With DFT (PBEsol), we obtain for CoNiCu in Imm2 a volume of 11 Å³/atom. Calculations on the (100) surface of Ag3Al in Pmmn (t_film = 6.9 Å) with DFT (PBEsol) yield a surface energy of 1.1 J/m^2. Calculations on TaNb2V3N6 in P31m with PET-MAD-S 1.6 (machine-learned potential) yield a bulk elastic modulus of 232 GPa. With r2SCAN meta-GGA, we obtain for the Va_Se^{0} defect (site 1 of 3) in Sn4Ge2Se3Te3 in Pm (periodic cell with 24 atoms) a mean outward relaxation of the nearest neighbours around the defect of -0.236 Å and a largest displacement magnitude among host-lattice atoms of 1.562 Å. Calculations on AgAl in P-3m1 with DFT (PBE) yield an E_f of 0.0 eV per atom. Calculations on the (11-20) surface of RbLaO2 in R-3m (t_film = 5.6 Å) with DFT (PBE) yield a surface energy of 0.8 J/m^2. Calculations on the C_B defect in orthorhombic chromium monoboride (1-in-12 replacement) with DFT (PBEsol) yield a substitutional energy of 1.4 eV. Calculations on the H_i^{0} defect in α-zirconium (periodic cell with 36 atoms) with DFT (PBE) yield a largest displacement magnitude among host-lattice atoms of 0.032 Å. With DFT (PBEsol), we obtain for the (10-10) surface of CoCu in P63/mmc (4.3 Å film) a largest atomic spin magnetic moment of 1.667 μB. Calculations on Hf3Zr3C2N4 in Amm2 with DFT (PBE) yield a density of 10.08 g cm⁻³, an average nearest-neighbor distance ⟨dNN⟩ of 2.283 Å, a length of lattice vector a of 4.598 Å, a lattice parameter b of 4.600 Å, a c of 13.85 Å and an average distance d_avg from Zr to the 6 nearest atoms of 2.309 Å. With r2SCAN meta-GGA, we obtain for the (010) surface of GeSc2Se2Te2 in Imm2 (t_film = 5.7 Å) (remark: doubtful: it includes the strain energy of another functional's geometry) a surface energy of 0.2 J/m^2. With DFT-LDA, we obtain for the (110) surface of MoSi2-type Hf2Cu in I4/mmm (t_film = 8.8 Å) an average nearest-neighbor distance ⟨dNN⟩ of 2.666 Å, a film thickness (nucleus to nucleus) of 6.453 Å and a smallest interatomic separation of 2.653 Å. With revTPSS, we obtain for TiWAl3Sn in Fdd2 (remark: doubtful: it includes the strain energy of another functional's geometry) an E_f of 0.1 eV per atom. With DFT (PBE), we obtain for the (10-10) surface of ScInN2 in R-3m (4.7 Å film) a work function of 3.3 eV. Calculations on the Zr_Hf defect in HfIr3 in Pm-3m (1-in-8 replacement) with r2SCAN meta-GGA yield a substitutional energy of 0.3 eV. Calculations on the (10-11) surface of T2-MgAl2C2 (t_film = 5.2 Å) with DFT (PBE) yield a surface energy of 1.4 J/m^2. Calculations on the Ag_Au defect in β-Ti3Au in Pm-3n (1-in-8 replacement) with PET-OMat-S (machine-learned potential) yield a substitutional energy of 1.5 eV. With revPBE, we obtain for Cd3HgSSe3 in R3m a calculated energy gap of 0.4 eV. Calculations on the P_Te defect in TeSe5 in C2 ((010) biaxial strain ε∥ = +1.5% (ordered-cell indexing), 1 of 6 sublattice sites) with TPSS yield a calculated energy gap between occupied and unoccupied states of 0.000 eV. With DFT (PBE), we obtain for a neutral Ga-on-B antisite (site 4 of 5) in GaB5As6 in Cm (36-atom cell) a mean outward relaxation of the nearest neighbours around the defect of 0.232 Å and a largest displacement magnitude among host-lattice atoms of 0.266 Å. Calculations on Zr3GeSi2N8 in Pm with DFT (PBE) yield a calculated energy gap of 1.8 eV. With SevenNet-l3i5 (machine-learned potential), we obtain for cadmium germanium nitride (CdGeN2) in R3m a minimum optical phonon frequency ω_min at the Γ point (imaginary modes negative) of 89.64 cm⁻¹. Calculations on Bi substituting for Sn in MnSnO3 in R3c (1 in 8) with r2SCAN meta-GGA (remark: doubtful) yield an average DOS within approximately ±0.4 eV of the Fermi level of 0.146 states/eV per atom and a spin polarization around the Fermi energy of -43.06 %. Calculations on the (111) surface of L12 TiPt3 (t_film = 9.0 Å) with DFT (PBE) yield an average DOS within approximately ±0.2 eV of the Fermi level of 0.494 states/eV per atom.